Computed values

Pd<sub>2</sub>MnIn (Fm-3m), paired In-on-Mn and Mn-on-In antisites, charge: 0
functional: r²SCAN
E<sub>f</sub> (close antisite pair): 0.40 eV

Sb<sub>16</sub>Se<sub>3</sub> (R-3m), paired Sb-on-Se and Se-on-Sb antisites, charge: 0
functional: r²SCAN+rVV10
E<sub>f</sub> (close antisite pair): 0.40 eV

HgCdTe2 (R3m), Cd and Hg on each other's sites, charge: 0
functional: r²SCAN+rVV10
E<sub>f</sub> (close antisite pair): 0.01 eV

CaFe3O(PO4)3 (P21/m), Ca and Fe on each other's sites, charge: 0
functional: r²SCAN+U
E<sub>f</sub> (close antisite pair): 2.24 eV

AgAlO<sub>2</sub> (P6<sub>3</sub>/mmc), paired Ag-on-Al and Al-on-Ag antisites, charge: 0
functional: r²SCAN
E<sub>f</sub> (close antisite pair): 7.78 eV

Nb2SnC MAX phase (P63/mmc), Nb and Sn on each other's sites, charge: 0
functional: r²SCAN
E<sub>f</sub> (close antisite pair): 4.35 eV

WC-type MoN (P-6m2), Mo and N on each other's sites, charge: 0
functional: r²SCAN
remark: ends as another defect, in which an exchanged atom lies far from the site that it was given
E<sub>f</sub> (close antisite pair): 7.41 eV

Fe<sub>13</sub>Ge<sub>3</sub> (Pm-3m), paired Fe-on-Ge and Ge-on-Fe antisites, charge: 0
functional: r²SCAN
E<sub>f</sub> (close antisite pair): 0.02 eV

TaVO<sub>4</sub> (I4<sub>1</sub>md), paired Ta-on-V and V-on-Ta antisites, charge: 0
functional: r²SCAN+U
E<sub>f</sub> (close antisite pair): 0.20 eV

AlPO<sub>4</sub> (I-4), paired O-on-P and P-on-O antisites, charge: 0
functional: r²SCAN
remark: ends as another defect, in which an exchanged atom lies far from the site that it was given
E<sub>f</sub> (close antisite pair): 13.05 eV

Ba2SrCu3F14 (C2/c), Ba and Sr on each other's sites, charge: 0
functional: r²SCAN
E<sub>f</sub> (close antisite pair): 0.80 eV

Sc2Se3 (Fddd), Sc and Se on each other's sites, charge: 0
functional: r²SCAN
remark: ends as another defect, in which an exchanged atom lies far from the site that it was given
E<sub>f</sub> (close antisite pair): 6.58 eV